Relaxed structures from a DFT study of the etch step (*Ge)2(*SiH)Ge• + CHF3(g) → (*Ge)2(*SiH)GeF + CHF2(g) (the dangling bond taking F from CHF3) on Si0.5Ge0.5(100)-(2×1), with one H on each dimer atom

They can include metastable forms, forms that only their symmetry keeps from distorting, and reference structures, such as a clean host or a free molecule. Many lattices were held, and may come from another functional. Learned potentials proposed many of the starting structures, and made any amorphous part.

A slab (1 C, 3 F, 28 Ge, 24 H and 28 Si atoms, net moment 1 μB), relaxed in r2SCAN+rVV10 with the first 32 atoms held:
84
Lattice="11.0667 0 0 0 11.0667 0 0 0 27.5" pbc="T T F"
H 3.598 0.842 6.015
H 9.121 0.841 6.005
H 4.704 1.916 6.021
H 10.257 1.954 6.036
H 0.807 3.582 6.037
H 6.372 3.599 6.017
H 1.93 4.685 6.029
H 7.483 4.721 6.046
H 9.133 6.326 6.044
H 3.584 6.371 6
H 4.724 7.489 6.036
H 10.237 7.505 6.044
H 0.831 9.102 6.049
H 6.342 9.119 6.042
H 1.928 10.234 6.017
H 7.467 10.225 6.018
Ge 2.767 0 6.959
Ge 8.3 0 6.959
Si 0 2.767 6.959
Ge 5.533 2.767 6.959
Ge 2.767 5.533 6.959
Si 8.3 5.533 6.959
Si 0 8.3 6.959
Si 5.533 8.3 6.959
Si 1.383 1.383 8.343
Ge 6.917 1.383 8.343
Si 4.15 4.15 8.343
Ge 9.683 4.15 8.343
Si 1.383 6.917 8.343
Si 6.917 6.917 8.343
Ge 4.15 9.683 8.343
Ge 9.683 9.683 8.343
Si 2.722 2.809 9.673
Si 0.052 5.512 9.705
Ge 5.534 5.534 9.727
Ge 2.754 8.281 9.746
Si 8.255 8.301 9.688
Si 5.548 11.049 9.718
Ge 11.065 0.046 9.764
Ge 8.336 2.74 9.793
Ge 4.114 1.385 10.992
Ge 9.665 6.899 10.993
Si 1.365 4.125 11.134
Si 6.939 4.165 11.069
Si 1.397 9.705 11.065
Si 9.72 1.398 11.238
Ge 4.161 6.919 11.23
Ge 6.904 9.666 11.172
Ge 5.535 2.785 12.377
Si 8.273 5.544 12.374
Ge 11.053 8.326 12.371
Si 2.765 11.057 12.369
Si 0.043 2.761 12.587
Ge 2.722 5.488 12.619
Ge 8.343 11.056 12.641
Si 5.537 8.309 12.65
Si 1.46 1.289 13.84
Si 4.08 9.774 13.844
Ge 6.835 1.43 13.944
Ge 9.636 4.226 13.868
Si 6.985 6.845 13.855
Ge 1.282 6.981 13.937
Si 9.78 9.607 13.924
Ge 4.218 4.082 13.96
Si 4.996 0.448 15.116
Si 6.054 5.092 15.121
Ge 8.8 7.78 15.134
Ge 2.265 8.871 15.132
Si 0.508 10.589 15.078
Ge 3.267 2.176 15.162
Ge 7.768 3.326 15.182
Si 10.525 6.044 15.151
H 5.348 0.029 16.505
H 5.702 5.51 16.509
H 10.868 5.65 16.548
H 0.162 10.982 16.476
H 2.86 2.523 16.609
H 8.371 8.154 16.571
H 2.664 8.537 16.589
F 9.518 2.029 17.791
F 0.589 2.367 17.964
C 10.571 1.927 18.615
H 10.707 0.891 18.936
F 10.359 2.727 19.668

A slab (1 C, 3 F, 28 Ge, 24 H and 28 Si atoms, net moment 1 μB), relaxed in r2SCAN+rVV10 with the first 32 atoms held:
84
Lattice="11.0667 0 0 0 11.0667 0 0 0 27.5" pbc="T T F"
H 3.598 0.842 6.015
H 9.121 0.841 6.005
H 4.704 1.916 6.021
H 10.257 1.954 6.036
H 0.807 3.582 6.037
H 6.372 3.599 6.017
H 1.93 4.685 6.029
H 7.483 4.721 6.046
H 9.133 6.326 6.044
H 3.584 6.371 6
H 4.724 7.489 6.036
H 10.237 7.505 6.044
H 0.831 9.102 6.049
H 6.342 9.119 6.042
H 1.928 10.234 6.017
H 7.467 10.225 6.018
Ge 2.767 0 6.959
Ge 8.3 0 6.959
Si 0 2.767 6.959
Ge 5.533 2.767 6.959
Ge 2.767 5.533 6.959
Si 8.3 5.533 6.959
Si 0 8.3 6.959
Si 5.533 8.3 6.959
Si 1.383 1.383 8.343
Ge 6.917 1.383 8.343
Si 4.15 4.15 8.343
Ge 9.683 4.15 8.343
Si 1.383 6.917 8.343
Si 6.917 6.917 8.343
Ge 4.15 9.683 8.343
Ge 9.683 9.683 8.343
Si 2.724 2.808 9.672
Si 0.053 5.511 9.705
Ge 5.532 5.534 9.727
Ge 2.753 8.281 9.746
Si 8.257 8.298 9.686
Si 5.549 11.048 9.717
Ge 11.065 0.047 9.765
Ge 8.334 2.742 9.793
Ge 4.115 1.385 10.99
Ge 9.664 6.898 10.991
Si 1.366 4.121 11.133
Si 6.936 4.166 11.07
Si 1.397 9.705 11.065
Si 9.72 1.403 11.239
Ge 4.158 6.919 11.231
Ge 6.906 9.663 11.168
Ge 5.535 2.777 12.376
Si 8.277 5.544 12.373
Ge 11.051 8.326 12.37
Si 2.766 11.058 12.368
Si 0.047 2.761 12.591
Ge 2.717 5.488 12.619
Si 5.536 8.31 12.648
Ge 8.347 11.05 12.635
Si 1.458 1.282 13.84
Si 4.08 9.773 13.843
Ge 6.822 1.404 13.937
Ge 9.658 4.246 13.869
Si 6.984 6.85 13.852
Ge 1.278 6.982 13.936
Si 9.782 9.609 13.924
Ge 4.212 4.078 13.957
Si 4.991 0.441 15.128
Ge 7.743 3.343 15.099
Si 6.034 5.11 15.12
Ge 8.792 7.791 15.138
Ge 2.265 8.869 15.13
Si 0.51 10.585 15.084
Ge 3.263 2.17 15.162
Si 10.522 6.062 15.166
F 11.06 2.786 16.442
H 5.349 0.022 16.513
H 5.73 5.484 16.531
H 0.164 10.976 16.481
H 2.857 2.512 16.613
H 10.867 5.678 16.561
H 8.359 8.17 16.571
H 2.67 8.528 16.582
F 8.144 2.962 16.78
C 11.004 2.498 17.749
H 0.828 1.986 18.119
F 10.657 3.567 18.45

A slab (1 C, 3 F, 28 Ge, 24 H and 28 Si atoms, net moment 1 μB), relaxed in r2SCAN+rVV10 with the first 32 atoms held:
84
Lattice="11.0667 0 0 0 11.0667 0 0 0 27.5" pbc="T T F"
H 3.598 0.842 6.015
H 9.121 0.841 6.005
H 4.704 1.916 6.021
H 10.257 1.954 6.036
H 0.807 3.582 6.037
H 6.372 3.599 6.017
H 1.93 4.685 6.029
H 7.483 4.721 6.046
H 9.133 6.326 6.044
H 3.584 6.371 6
H 4.724 7.489 6.036
H 10.237 7.505 6.044
H 0.831 9.102 6.049
H 6.342 9.119 6.042
H 1.928 10.234 6.017
H 7.467 10.225 6.018
Ge 2.767 0 6.959
Ge 8.3 0 6.959
Si 0 2.767 6.959
Ge 5.533 2.767 6.959
Ge 2.767 5.533 6.959
Si 8.3 5.533 6.959
Si 0 8.3 6.959
Si 5.533 8.3 6.959
Si 1.383 1.383 8.343
Ge 6.917 1.383 8.343
Si 4.15 4.15 8.343
Ge 9.683 4.15 8.343
Si 1.383 6.917 8.343
Si 6.917 6.917 8.343
Ge 4.15 9.683 8.343
Ge 9.683 9.683 8.343
Si 2.723 2.809 9.674
Si 0.053 5.511 9.705
Ge 5.533 5.534 9.726
Ge 2.754 8.28 9.745
Si 8.256 8.3 9.689
Si 5.549 11.048 9.718
Ge 11.065 0.047 9.763
Ge 8.334 2.74 9.792
Ge 4.113 1.383 10.991
Ge 9.665 6.898 10.993
Si 1.365 4.124 11.135
Si 6.937 4.166 11.069
Si 1.396 9.705 11.062
Si 9.72 1.401 11.237
Ge 4.159 6.919 11.23
Ge 6.904 9.666 11.172
Ge 5.529 2.79 12.376
Si 8.269 5.546 12.374
Ge 11.052 8.327 12.369
Si 2.762 11.057 12.367
Si 0.043 2.761 12.589
Ge 2.72 5.489 12.62
Si 5.533 8.31 12.648
Ge 8.347 11.056 12.639
Si 1.458 1.286 13.84
Si 4.075 9.773 13.841
Ge 6.83 1.425 13.937
Ge 9.636 4.231 13.866
Si 6.981 6.85 13.853
Ge 1.282 6.984 13.937
Si 9.783 9.61 13.922
Ge 4.211 4.08 13.965
Si 4.992 0.445 15.114
Si 6.048 5.096 15.116
Si 10.516 6.055 15.145
Ge 8.793 7.789 15.132
Ge 2.262 8.874 15.136
Si 0.507 10.591 15.085
Ge 3.262 2.171 15.167
Ge 7.76 3.327 15.168
H 5.352 0.024 16.498
H 5.701 5.509 16.507
H 10.851 5.677 16.547
H 0.164 10.986 16.479
H 2.856 2.507 16.617
H 8.37 8.159 16.572
H 2.666 8.537 16.589
F 0.08 2.825 16.775
H 9.425 3.041 17.781
C 10.488 2.843 17.949
F 10.666 1.657 18.542
F 11.036 3.788 18.721

A slab (1 C, 3 F, 28 Ge, 24 H and 28 Si atoms, net moment 1 μB), relaxed in r2SCAN+rVV10 with the first 32 atoms held:
84
Lattice="11.0667 0 0 0 11.0667 0 0 0 27.5" pbc="T T F"
H 3.598 0.842 6.015
H 9.121 0.841 6.005
H 4.704 1.916 6.021
H 10.257 1.954 6.036
H 0.807 3.582 6.037
H 6.372 3.599 6.017
H 1.93 4.685 6.029
H 7.483 4.721 6.046
H 9.133 6.326 6.044
H 3.584 6.371 6
H 4.724 7.489 6.036
H 10.237 7.505 6.044
H 0.831 9.102 6.049
H 6.342 9.119 6.042
H 1.928 10.234 6.017
H 7.467 10.225 6.018
Ge 2.767 0 6.959
Ge 8.3 0 6.959
Si 0 2.767 6.959
Ge 5.533 2.767 6.959
Ge 2.767 5.533 6.959
Si 8.3 5.533 6.959
Si 0 8.3 6.959
Si 5.533 8.3 6.959
Si 1.383 1.383 8.343
Ge 6.917 1.383 8.343
Si 4.15 4.15 8.343
Ge 9.683 4.15 8.343
Si 1.383 6.917 8.343
Si 6.917 6.917 8.343
Ge 4.15 9.683 8.343
Ge 9.683 9.683 8.343
Si 2.723 2.809 9.673
Si 0.052 5.512 9.705
Ge 5.532 5.535 9.726
Ge 2.754 8.28 9.746
Si 8.256 8.3 9.689
Si 5.551 11.047 9.718
Ge 11.064 0.045 9.764
Ge 8.334 2.74 9.793
Ge 4.115 1.383 10.989
Ge 9.667 6.9 10.995
Si 1.366 4.125 11.134
Si 6.936 4.165 11.068
Si 1.395 9.702 11.063
Si 9.715 1.395 11.238
Ge 4.16 6.921 11.23
Ge 6.907 9.666 11.174
Ge 5.53 2.788 12.377
Si 8.268 5.547 12.37
Ge 11.051 8.328 12.376
Si 2.765 11.055 12.361
Si 0.041 2.757 12.58
Ge 2.72 5.492 12.619
Si 5.538 8.31 12.65
Ge 8.345 11.053 12.651
Si 1.454 1.281 13.827
Si 4.077 9.773 13.839
Ge 6.829 1.432 13.942
Ge 9.639 4.23 13.855
Si 6.986 6.849 13.857
Ge 1.284 6.985 13.94
Si 9.784 9.607 13.937
Ge 4.213 4.084 13.962
Si 4.983 0.454 15.11
Si 6.054 5.093 15.116
Si 10.523 6.044 15.146
Ge 8.8 7.779 15.144
Ge 2.268 8.875 15.138
Si 0.512 10.593 15.089
Ge 3.249 2.178 15.155
Ge 7.771 3.332 15.166
H 5.325 0.032 16.501
H 5.712 5.502 16.509
H 10.861 5.63 16.539
H 0.186 11.01 16.482
F 8.349 0 16.597
H 2.818 2.512 16.601
H 8.371 8.137 16.583
H 2.688 8.542 16.588
H 7.261 1.304 17.665
C 8.016 0.524 17.792
F 9.126 1.02 18.35
F 7.557 10.6 18.564

A slab (1 C, 3 F, 28 Ge, 24 H and 28 Si atoms, net moment 1 μB), relaxed in r2SCAN+rVV10 with the first 32 atoms held:
84
Lattice="11.0667 0 0 0 11.0667 0 0 0 27.5" pbc="T T F"
H 3.598 0.842 6.015
H 9.121 0.841 6.005
H 4.704 1.916 6.021
H 10.257 1.954 6.036
H 0.807 3.582 6.037
H 6.372 3.599 6.017
H 1.93 4.685 6.029
H 7.483 4.721 6.046
H 9.133 6.326 6.044
H 3.584 6.371 6
H 4.724 7.489 6.036
H 10.237 7.505 6.044
H 0.831 9.102 6.049
H 6.342 9.119 6.042
H 1.928 10.234 6.017
H 7.467 10.225 6.018
Ge 2.767 0 6.959
Ge 8.3 0 6.959
Si 0 2.767 6.959
Ge 5.533 2.767 6.959
Ge 2.767 5.533 6.959
Si 8.3 5.533 6.959
Si 0 8.3 6.959
Si 5.533 8.3 6.959
Si 1.383 1.383 8.343
Ge 6.917 1.383 8.343
Si 4.15 4.15 8.343
Ge 9.683 4.15 8.343
Si 1.383 6.917 8.343
Si 6.917 6.917 8.343
Ge 4.15 9.683 8.343
Ge 9.683 9.683 8.343
Si 2.724 2.809 9.674
Si 0.054 5.511 9.705
Ge 5.531 5.535 9.725
Ge 2.754 8.28 9.746
Si 8.257 8.299 9.689
Si 5.549 11.047 9.718
Ge 11.065 0.046 9.763
Ge 8.334 2.741 9.792
Ge 4.113 1.381 10.992
Ge 9.666 6.898 10.992
Si 1.367 4.124 11.136
Si 6.935 4.165 11.068
Si 1.396 9.704 11.062
Si 9.72 1.401 11.236
Ge 4.159 6.919 11.23
Ge 6.905 9.664 11.172
Ge 5.529 2.789 12.377
Si 8.267 5.547 12.37
Ge 11.054 8.326 12.37
Si 2.763 11.055 12.367
Si 0.042 2.762 12.587
Ge 2.721 5.489 12.623
Si 5.534 8.307 12.649
Ge 8.345 11.057 12.637
Si 1.458 1.286 13.837
Si 4.079 9.772 13.841
Ge 6.836 1.428 13.937
Ge 9.634 4.231 13.858
Si 6.979 6.845 13.855
Ge 1.281 6.983 13.939
Si 9.78 9.609 13.922
Ge 4.216 4.082 13.97
Si 5.001 0.444 15.11
Si 6.06 5.086 15.124
Si 10.514 6.052 15.142
Ge 8.792 7.786 15.13
Ge 2.265 8.872 15.135
Si 0.507 10.589 15.079
Ge 3.267 2.166 15.161
Ge 7.776 3.32 15.178
H 5.36 0.025 16.496
H 5.718 5.496 16.517
H 10.845 5.669 16.544
H 0.161 10.986 16.477
H 2.863 2.49 16.617
F 0.013 2.805 16.586
H 8.368 8.153 16.57
H 2.664 8.536 16.591
C 0.027 2.8 17.931
H 0.273 1.803 18.302
F 0.93 3.699 18.342
F 9.886 3.186 18.36

A slab (1 C, 3 F, 28 Ge, 24 H and 28 Si atoms, net moment 1 μB), relaxed in r2SCAN+rVV10 with the first 32 atoms held:
84
Lattice="11.0667 0 0 0 11.0667 0 0 0 27.5" pbc="T T F"
H 3.598 0.842 6.015
H 9.121 0.841 6.005
H 4.704 1.916 6.021
H 10.257 1.954 6.036
H 0.807 3.582 6.037
H 6.372 3.599 6.017
H 1.93 4.685 6.029
H 7.483 4.721 6.046
H 9.133 6.326 6.044
H 3.584 6.371 6
H 4.724 7.489 6.036
H 10.237 7.505 6.044
H 0.831 9.102 6.049
H 6.342 9.119 6.042
H 1.928 10.234 6.017
H 7.467 10.225 6.018
Ge 2.767 0 6.959
Ge 8.3 0 6.959
Si 0 2.767 6.959
Ge 5.533 2.767 6.959
Ge 2.767 5.533 6.959
Si 8.3 5.533 6.959
Si 0 8.3 6.959
Si 5.533 8.3 6.959
Si 1.383 1.383 8.343
Ge 6.917 1.383 8.343
Si 4.15 4.15 8.343
Ge 9.683 4.15 8.343
Si 1.383 6.917 8.343
Si 6.917 6.917 8.343
Ge 4.15 9.683 8.343
Ge 9.683 9.683 8.343
Si 2.724 2.808 9.673
Si 0.053 5.511 9.705
Ge 5.533 5.535 9.726
Ge 2.754 8.28 9.746
Si 8.255 8.3 9.689
Si 5.55 11.047 9.718
Ge 11.065 0.046 9.763
Ge 8.334 2.74 9.792
Ge 4.114 1.382 10.991
Ge 9.666 6.899 10.992
Si 1.367 4.125 11.133
Si 6.937 4.165 11.068
Si 1.396 9.705 11.062
Si 9.717 1.397 11.236
Ge 4.161 6.92 11.23
Ge 6.905 9.665 11.173
Ge 5.53 2.788 12.377
Si 8.268 5.548 12.371
Ge 11.051 8.329 12.369
Si 2.766 11.054 12.366
Si 0.042 2.759 12.581
Ge 2.722 5.49 12.618
Ge 8.344 11.054 12.644
Si 5.536 8.31 12.651
Si 1.457 1.284 13.832
Si 4.079 9.775 13.845
Ge 6.828 1.428 13.941
Ge 9.635 4.23 13.857
Si 6.985 6.848 13.857
Ge 1.284 6.985 13.931
Si 9.782 9.607 13.927
Ge 4.214 4.083 13.964
Si 4.99 0.45 15.122
Si 6.053 5.094 15.121
Si 10.526 6.049 15.141
Ge 8.799 7.782 15.139
Ge 2.267 8.869 15.134
Si 0.512 10.585 15.08
Ge 3.256 2.177 15.163
Ge 7.763 3.327 15.17
H 5.348 0.033 16.508
H 5.71 5.504 16.513
H 10.878 5.651 16.534
H 0.176 10.982 16.476
H 2.823 2.52 16.605
H 10.761 2.739 16.614
H 8.373 8.15 16.577
H 2.666 8.531 16.588
C 10.54 2.542 17.669
F 9.562 1.632 17.783
F 0.558 2.075 18.3
F 10.143 3.663 18.284
